Compound & Case & Theory & Remark & Result \\
\hline
amorphous InGaZnO4 (cooled at 270 K/ps) & O atom (neighbours Zn at 1.89 Å (which has 4 O), Zn at 1.97 Å (5 O), In at 2.09 Å (6 O)), defect-free, quenched sample 2 & HSE06 ΔSCF on r2SCAN geometries & not checked against measurements; a learned potential made the glass & O 1s chemical shift in binding energy, referenced to the average of all O sites in the defect-free film -0.73 eV \\
gas-phase ion-pair formation e⁻ + AlCpH2 → AlH2⁺ + Cp⁻ + e⁻ & - & B2GP-PLYP-D3(BJ)//ωB97X-D3(BJ) & not checked against measurements & 0 K thermochemical limit for the reaction 8.60 eV \\